Calculations on the band of the Si-H stretch of SiH bonded to three O (8 modes per cell) on α-cristobalite SiO2(101) with 4.9 Si-H per nm² (1.6 nm² per periodic cell) with PBEsol (remark: not checked against measurements; rough, from few k-points) yield an integrated IR absorption intensity per cell, summed over both in-plane polarisations of 140 km/mol. With rev-vdW-DF2, we obtain for the band of the Si-H stretch of SiH bonded to two Si and Sn (one mode per cell) at the reacting site after the step SiH4(g) → SiH3* + H* (at the two atoms of one dimer (bare Si and bare Sn)) on clean 2×1-reconstructed Si(001) surface (2.4 nm² per periodic cell) (remark: not checked against measurements; the product may have lower forms) a per-cell infrared absorption intensity for light polarized normal to the surface of 7.8 km/mol. With PBEsol, we obtain for the band of the scissor of NH2 bonded to Si (5 modes per cell) at the reacting site before the step N-H* + Hf(NEtMe)4 → N-Hf(NEtMe)3* + HNEtMe on (0001) surface of β-Si3N4 bearing 6.0 NH2 and 6.0 NH per square nanometer (1.5 nm² per periodic cell) (remark: not checked against measurements; rough, from few k-points) an integrated IR absorption intensity per cell, summed over both in-plane polarisations of 49 km/mol. With r2SCAN+rVV10, we obtain for the band of the Al-O stretch of OH bonded to two Al (mixed with the motion of the slab's own bonds; 3 modes per cell) at the reacting site after the step O-H* + HfI4 → O-HfI3* + HI on hydroxylated α-Al2O3(0001) with a bridging OH density of 15.3 nm⁻² (1.4 nm² per periodic cell) (remark: not checked against measurements; the product may have lower forms; less sure, as it couples to atoms that were held) a per-cell infrared absorption intensity for light polarized normal to the surface of 27 km/mol.